Computed values

surface-fluorinated (-111)-oriented monoclinic HfO2 (fluorine areal density 18.3 nm⁻²), Hf atom (bonded to 4 Cl, and to 2 F of the surface) of intact adsorbed HfCl4, 0.76 nm⁻² coverage / HSE06 ΔSCF on r²SCAN+rVV10 geometries (remark: its lab check passed, but had no case like this; the surface is metastable, as it has a lower form; partly dissociated, with a bond stretched by over 18%; a bond of the surface opens; less sure for a transition metal in a compound) / hafnium 4f7/2 core-electron binding energy shift (ΔCEBE) from the same level in the substrate: -0.18 eV